Simulation summary

crystal	symmetry	case	lab value	functional	remark	result
MnNbZn4	F-43m	-	-	HSE	-	average DOS within approximately ±0.2 eV of the Fermi level 0.256 states/eV per atom; spin polarization around the Fermi energy 43.36 %; maximum local spin moment 3.986 μB
Hg2Cd5Se7	R3m, #160	-	-	HSE	-	unit-cell parameter a 4.353 Å; c 74.60 Å; density 6.168 g cm⁻³; mean NN distance 2.664 Å
Mo7W5	P2/m, #10	-	-	r²SCAN	doubtful	average DOS within approximately ±0.4 eV of the Fermi level 0.499 states/eV per atom
Al2TaC2	Immm	-	-	DFT-LDA	doubtful: it includes the strain energy of another functional's geometry	E_f 0.09 eV/atom
ordered Y3Ru2Zn0.5Cd0.5	P4/mmm, #123	uniaxial strain ∥ [001]: -1.5%	-	PET-MAD-S 1.6 (machine-learned potential)	-	elastic strain energy 1.249 meV atom⁻¹; uniaxial stress σ (positive in tension) -1.310 GPa
AlGa	Cmcm	-	-	SG4	-	V/N 17.9 Å³/atom
ordered Sn0.5Ge0.5O2	Cmmm, #65	(100)-plane biaxial strain: +1.2%	-	r²SCAN	-	direction-averaged hole mass m_h (harmonic mean) 1.419 m₀; elastic strain energy 4.626 meV atom⁻¹; average in-plane normal stress (+ tensile, − compressive) 6.098 GPa
Sn3Np	P4/mmm, #123	-	Sn3Np (AuCu3 type, Pm-3m): ordered moment = 0.29 μB (for Np, from Mössbauer effect, not neutrons)	DFT-LDA	-	average DOS within approximately ±0.4 eV of the Fermi level 1.806 states/eV per atom; maximum local spin moment 3.597 μB
Ni2Cu3Au3	P2/m	-	-	MACE-MPA-0 (machine-learned potential)	-	compression modulus 140 GPa
SnLa4Se3	I4/mmm, #139	-2.25% uniaxial deformation along [110], cell otherwise fixed	-	GGA-PBEsol	-	average DOS within approximately ±0.2 eV of the Fermi level 0.433 states/eV per atom; elastic strain energy 5.403 meV atom⁻¹; uniaxial stress σ (positive in tension) -2.670 GPa
PdCo3Fe	P21/m, #11	-	-	MACE-MPA-0 (machine-learned potential)	-	E_f 0.04 eV/atom
Sc4In3N7	I4/mmm	-	-	HSE	-	calculated E_g 1.53 eV